* baddeleyite-type hafnium(IV) oxide, Al at the Hf position, q = +1, defect density 1×10²⁰ cm⁻³, without phonon-carrier scattering, orientational average: PBEsol (partly with r2SCAN force constants) + T-matrix and Boltzmann transport (remark: the same calculation in r2SCAN missed its lab check on dopants that give free carriers; the defect's scattering is probably a little low; the host's anharmonic force constants fit less well than usual; rough, as a distortion around the defect is nearly unstable) reduction of the lattice thermal conductivity at 300 K 30 %, added thermal resistivity at 300 K 33 m K/kW
* gaseous TaF5(NH3)⁻, doublet, anion of: amminepentafluorotantalum: ωB97X-D3(BJ) highest Hirshfeld spin population on one F atom 0.06, Hirshfeld spin population on the ammine ligand 0.04
* amorphous InGaZnO4 (cooled at 270 K/ps), Zn atom (bonded to 4 O; to 3 O without the defect; 2.08 Å from the defect) at an O vacancy (charge +2; the missing O was bonded to 1 In and 3 Zn; nearest metals Zn at 1.9 Å, Zn at 2.1 Å, In at 2.6 Å, Zn at 2.9 Å and Ga at 3.3 Å): r2SCAN (remark: not checked against measurements; a learned potential made the glass; includes a lasting rearrangement of the glass; without the cell's charged background, about 0.2 eV higher per unit of positive charge; with the core hole its sign may differ) initial-state Zn 1s binding-energy shift (relative to its element's mean in the defect-free film) 0.02 eV, initial-state Zn 1s binding-energy shift (relative to the same atom without the defect) -0.68 eV
* Si(100)-(2×1), with one OH and one H on each dimer, and every OH on the same side of the row, etch step (*Si)2(*SiH)Si(OH) + HBr(g) → (*Si)2(*SiH)SiBr + H2O(g) (HBr replacing OH), 1.18 nm² cell: HSE06-D3(BJ)//r2SCAN+rVV10 (remark: r2SCAN+rVV10 missed its lab check on barriers; a higher saddle may lie on the way; the saddle covers only a later part of the step) activation barrier (from the start of the path) 0.47 eV, transition-state energy (relative to the separated reactants) -0.10 eV, overall barrier (largest rise from any state to a later one, desorption included) 0.47 eV
* second transition state in the aqueous cleavage of the Si-O bond of SiF3-OSi(CH3)3 (a cluster model of a silylated oxide or low-k film) by water (helped by H3PO4), 3 further explicit waters, etchant at 1 mol/L, associative path; at this point: H transfer: ωB97M-V/SMD//B3LYP-D4 Si-O Wiberg bond order (bond to the leaving group) 0.72, intrinsic atomic orbital charge on the central Si 2.00 e, intrinsic atomic orbital charge on the leaving O -1.01 e
* H-covered 4H-SiC(0001), band of the Si-H stretch of SiH bonded to three C (one mode per cell) at the reacting site before the step SiH3(g) + H* → SiH4(g) (at a surface Si atom), 1.0 nm² supercell: r2SCAN+rVV10 harmonic wavenumber 2172 cm-1, anharmonic wavenumber (Morse estimate) 2095 cm-1, harmonic wavenumber with D in place of H 1562 cm-1
* monoclinic zirconium(IV) oxide (space group P2_1/c, #14), Al at the Zr position, charge 0, spin 1/2, about C1 symmetry, nucleus: Zr with 7 O at 2.03 to 2.34 Å, 2.34 Å from the atom with the most spin: r2SCAN on HSE06 geometries (remark: a lower, rearranged state exists) quadrupole coupling eQVzz/h of ⁹¹Zr -33.3 MHz, net spin on the atom (in its Voronoi cell) -0.011 electrons
* gaseous AlMe2(vinyl), name: dimethyl(vinyl)aluminium: ωB97X-D3(BJ) Hirshfeld charge on the Al atom 0.58 e, Hirshfeld charge on each methyl ligand -0.19 e, Hirshfeld charge on the vinyl ligand -0.19 e
* Ir(NO)⁻ formation through loss of neutral CO in DEA to gaseous Ir(CO)(NO): B2GP-PLYP-D3(BJ)//ωB97X-D3(BJ) (remark: not checked against measurements) thermochemical threshold energy at 0 K 1.28 eV
* amorphous In-Ga-Zn-O (In:Ga:Zn = 4:2:3), In atom (bonded to 5 O; 3.75 Å from the defect) at interstitial H (charge +1; as a hydroxyl; nearest metals Zn at 2.4 Å, In at 2.5 Å, Zn at 2.5 Å, In at 2.6 Å and In at 2.6 Å): r2SCAN (remark: such values missed their lab check, which had only other elements; a learned potential made the glass; the sign means little, as η is near 1) quadrupole coupling C_Q of ¹¹⁵In -176 MHz, field-gradient asymmetry η 0.90
* amorphous In-Zn oxide (In:Zn = 1:3), O atom (bonded to 1 In and 3 Zn; 3.07 Å from the defect) at an O vacancy holding one H (charge +1; as H on metal; the missing O was bonded to 1 In and 3 Zn; nearest metals Zn at 1.7 Å, In at 2.1 Å, Zn at 2.2 Å, Zn at 2.5 Å and Zn at 3.1 Å): HSE06 on r2SCAN geometries (remark: such values missed their lab check; a learned potential made the glass) quadrupole coupling C_Q of ¹⁷O 2.00 MHz
* reaction Ti(CH3)2Cp2* → Ti(CH2)(CH3)Cp2* + H* on Si-terminated C54-TiSi2(111): rev-vdW-DF2 (remark: this method puts whole depositions too far uphill) reaction energy (each species adsorbed separately) -0.54 eV
* amorphous In-Ga-Zn-O (In:Ga:Zn = 5:1:6), O atom (bonded to 2 In and 2 Zn; 3.31 Å from the defect) at interstitial H (charge +1; as a hydroxyl; nearest metals In at 2.5 Å, In at 2.7 Å, In at 2.7 Å, Zn at 2.8 Å and Zn at 3.0 Å): r2SCAN (remark: not checked against measurements; a learned potential made the glass; without the cell's charged background, about 0.2 eV higher per unit of positive charge; with the core hole its sign may differ) initial-state O 1s binding-energy shift (relative to its element's mean in the defect-free film) -0.17 eV, initial-state O 1s binding-energy shift (relative to the same atom without the defect) -0.32 eV
* O on N's site in a stack of amorphous Ta2O5 between TiN(001) electrodes, in the electrode's outer plane at interface 1, at a site bonded to 1 Ta + 5 Ti, 8.6×10¹³ per cm²: LAK (remark: one site in one model; the oxide holds a little charge at the Fermi level; only its sign was checked against measurements) shift of the electron barrier (positive if the effective work function rises) -0.17 eV
* pair of neutral V and Zr atoms in vacuum, most stable electronic state found within the spin-unrestricted approach: scalar-relativistic MP2 (remark: unlike r2SCAN's) net number of unpaired spins (2 Å apart) 1
* near-interface V_O, SiO2 on Si-strained Si0.75Ge0.25(001), z = 2.1 Å into a-SiO2 (z = 0 at interface 2), bonding neighbors: 2 Si: HSE06 (remark: one site in one model; shallow levels aren't counted) stable charge across the gap of Si0.75Ge0.25 0.00 e
* the reaction Al(C2H5)2F* → Al(C2H5)2* + F* on Al/Rh-terminated RhAl(110): r2SCAN+rVV10//rev-vdW-DF2 (remark: the same calculation in rev-vdW-DF2 missed its lab check) activation barrier from the adsorbed reactant 1.08 eV, energy of the transition state relative to the gas-phase reactant -1.15 eV
* amorphous WO3 with 4.1 OH per nm² (a model of tungsten's native oxide), reaction [C4H9S]* + MoO2Cl2 → Cl* + [C4H9S]MoO2Cl at a full inhibitor layer of butanethiol (bound by BuSH + OH* → C4H9S* + H2O; 4.1 per nm²), less one molecule per cell,, 1.46 nm² cell, gas at 10 Pa: transition-state theory on HSE06-D3(BJ)//r2SCAN+rVV10 (remark: not checked against measurements; from a constrained structure, not a true saddle; in the adsorbed product the ligand only bridges to the surface; one patch of a glass that a learned potential made; other bonds change too; with estimated vibrations) log10 of the reverse rate constant in s⁻¹ (400 °C) 9.9
* non-crystalline Ga2O3, O atom (bonded to 3 Ga at 1.79 to 1.93 Å), defect-free, melt-quenched sample 2: r2SCAN (remark: such values missed their lab check; a learned potential made the glass) quadrupole coupling C_Q of ¹⁷O 4.39 MHz, field-gradient asymmetry η 0.72
* gallium monophosphide, O at the P position, charge +1, atom: P with 4 Ga at 2.30 to 2.39 Å, 4.2 Å from the defect: r2SCAN Bader charge of P (ground state) -0.79 e, change in the Bader charge of P (from the perfect crystal) 0.01 e
* Si-O bond breaking by HF(aq) in SiO2 modeled as a SiF3-OSi(OH)3 cluster, 3 additional explicit water molecules, 1 M etchant, associative mechanism: LC-ωPBE-D3(BJ)/SMD//B3LYP-D4 (remark: this method missed its lab check) Gibbs energy of the fourth transition state relative to the separated reactants (Si-O breaks, 25 °C) 18.3 kJ/mol, Gibbs energy of the product complex relative to the separated reactants (25 °C) 9.9 kJ/mol
* gas-phase dissociative ionization e⁻ + GeHMeCl → GeHMe + Cl⁺ + 2 e⁻: B2GP-PLYP-D3(BJ)//ωB97X-D3(BJ) (remark: not checked against measurements) thermochemical threshold energy at 0 K 16.00 eV
* N on O's site in amorphous Ga-Zn oxide (Ga:Zn = 1:2), at an O site originally bonded to Zn at 1.95 Å, Zn at 1.97 Å, Zn at 2.00 Å, Zn at 2.02 Å: r2SCAN (remark: a learned potential made the glass; not checked against measurements, and a related check on crystals missed; the RPA puts such levels lower in energy; one site in one model) transition level below conduction band (+1/-1) 0.82 eV
* bilayer HfS2 stacked AbC AcB with one layer rotated in plane by 180°, under a normal load of 1 GPa, stacking sequence read from the bottom, uppercase = anion: HSE06 on r2SCAN+rVV10 geometries (remark: not checked against measurements) calculated band gap 2.03 eV
* Ga(NEt2)3 adsorbed on α-cristobalite SiO2(101) with 4.9 single silanols per nm², adsorbed without dissociation, 0.61/nm²: HSE06-D3//r2SCAN+rVV10 (remark: the same calculation in r2SCAN+rVV10 missed its lab check; counts from the monomer, though the vapour can be largely dimers; at best metastable, as a reacted form is lower in r2SCAN+rVV10) adsorption energy (negative if bound) -1.34 eV
* gaseous MoOF2, name: difluorooxomolybdenum: binary-encounter-Bethe (BEB) theory on Hartree-Fock orbitals with an ωB97M-V threshold (remark: not checked against measurements; Hartree-Fock's electronic state may differ from DFT's) electron-impact ionization rate coefficient (Maxwellian electrons, kT = 2 eV) 5.7e-17 m³/s, electron-impact ionization rate coefficient (Maxwellian electrons, kT = 3 eV) 5.7e-16 m³/s, electron-impact ionization rate coefficient (Maxwellian electrons, kT = 5 eV) 4.8e-15 m³/s, electron-impact ionization rate coefficient (Maxwellian electrons, kT = 10 eV) 3.2e-14 m³/s
* (100)-oriented HfF4 surface, ligand transfer F* + SiCl4 → Cl* + SiFCl3, which hands Cl to a top Hf atom (originally bonded to 6 F), surface unit cell of 1.52 nm²: HSE06-D3(BJ)//r2SCAN+rVV10 (remark: not checked against measurements) adsorption energy before reaction (negative if bound) -0.57 eV, reaction energy (from the separated reactants to the separated products) -0.29 eV, reaction energy (from the separated reactants to the adsorbed products, before desorption) -0.64 eV, desorption energy of the gaseous product 0.36 eV
* BCl3 adsorbed on bare α-Al2O3(0001), coverage 0.73 per nm², intact: RPA@PBEsol//r2SCAN+rVV10 (remark: not checked against measurements; at best metastable, as a reacted form is lower in r2SCAN+rVV10; a bond of the surface opens) adsorption energy (negative if bound) -1.74 eV
* single H trapped at an O vacancy in amorphous In–Ga–O with an In:Ga cation ratio of 3:1, H bound to Ga/In at 1.58/1.94 Å, q = -1, no O closer to H than the one at 2.50 Å: r2SCAN (remark: a learned potential made the glass; this method's wavenumbers just missed their lab check) highest harmonic wavenumber of H 1906 cm-1, Bader charge of H -0.42 e
* aqueous reaction HOOCCOOH + Al(OH)2(OAl(OH)2(H2O))(H2O) → Al(OH)2(OC(O)(C(O)(OH)))(H2O) + Al(OH)3(H2O), purely implicit solvation in pure water, undissociated molecules at 1 M: ωB97M-V/C-PCM//B3LYP-D4 (remark: checked against only a few measurements) Gibbs energy of reaction at 25 °C 20.9 kJ/mol
* the gas-phase reaction SnH2(NH3) → SnH2 + NH3: ωB97M-V//PBE0-D3(BJ) (remark: not checked against measurements) bond dissociation enthalpy at 298 K 81.6 kJ/mol, Gibbs energy of reaction at 298 K and 1 bar 45 kJ/mol, Gibbs energy of reaction at 500 K and 1 bar 19 kJ/mol, Gibbs energy of reaction at 700 K and 1 bar -5 kJ/mol
* the reaction CH3NC(CH2)NCH2* → CH3NC(CH2)N* + CH2* on Si-terminated NiSi2(111): rev-vdW-DF2 (remark: this method missed its lab check) activation barrier from the adsorbed reactant 1.03 eV